DFT results

At the r²SCAN level, Ba₃RhAs₃ (space group P-1) (NSP calculation) shows a theoretical E_gap of 0.00 eV.

According to HSE06, Gd3In5O12 (space group P-3m1) has a theoretical E_gap of 2.56 eV.

According to HSE06+D3, Fe₂ScSbS₅ (space group P2₁/m) has a theoretical E_gap of 1.63 eV.

At the r²SCAN level, La₃B₂ (space group Pm) shows a theoretical E_gap of 0.00 eV.

According to r²SCAN, MoFe₃Al₆Si₂ (space group C222) (NSP calculation) has a theoretical E_gap of 0.54 eV.

According to HSE06, Cs₁₂Pb₁₂B₁₂Se₃₇ (space group P1) has a theoretical E_gap of 2.72 eV.

According to HSE06, Bi₂O₃ (bismuth trioxide) (space group Pnma) has a theoretical E_gap of 1.99 eV. Experiment gives Bi2O3 (P21/c) a band gap of 2.8 eV (approximate).

According to HSE06+D3, LaCuSiTe₄ (space group Cc) has a theoretical E_gap of 1.35 eV.

At the r²SCAN level, Ti₄Mn₅NiSi₂ (space group Amm2) shows a theoretical E_gap of 0.00 eV.

According to HSE06, Gd₃RuO₆ (space group P2₁/c) has a theoretical E_gap of 2.08 eV.

At the HSE06 with spin-orbit coupling level, Ba₅Pb₂Te₄ (space group R-3m) shows a theoretical E_gap of 0.30 eV.

According to r2SCAN+rVV10, VSb3S6 (space group P21/m) has a theoretical E_gap of 0.50 eV.